Simulation summary

Task: estimate the PBEsol result for a thin (100)-oriented layer of Fe$_5$Rh (≈13 Å thick, Fe → Cu substitution at the outermost Fe sites).
Answer: mean distance to the nearest neighbour 2.452 Å, height between the outermost atoms 11.68 Å and distance from a replaced site to the nearest atom of the rest of the film 2.458 Å

Task: estimate the BEEF-vdW result for rhombohedral Ga$_5$Al$_2$P$_7$ [R3m, No. 160].
Answer: calculated widest gap near the Fermi level 1.763 eV and calculated gap between filled and empty levels 1.763 eV

Task: estimate the r²SCAN result for a (110) film of ScAuAg (about 7 Å thick, with Pd for the outermost Ag).
Answer: work function 3.89 eV

Task: estimate the HSE06 result for the (10$\bar{1}$0) hexagonal ScMnGe surface [P$\bar{6}$2m, No. 189] (11.3 Å thick).
Answer: calculated band gap 0.00 eV

Q: What does PET-OMat-S (machine-learned potential) give for the (100) tetragonal MgZn$_4$Se$_5$ surface [I$\bar{4}$, No. 82] (9.0 Å thick)?
A: The surface energy is 0.62 J/m².

Q: What does r²SCAN give for the (001) tetragonal NbW surface [P4/nmm, No. 129] (19.4 Å thick)?
A: The density of states within about 0.2 eV of the Fermi level is 0.888 states/eV per atom.

Q: What does BEEF-vdW give for Na at the Mo position in hexagonal MgMoN$_2$ [P6$_3$/mmc, No. 194] (sublattice concentration 1/8) (remark: doubtful: the moment doesn't fit the electron count, so bands are partly filled on this k-mesh)?
A: The calculated gap between filled and empty levels is 0.000 eV.

Task: estimate the HSE06 result for Y at the La position in rhombohedral perovskite LaGaO$_3$ (sublattice concentration 1/6).
Answer: substitution energy 0.23 eV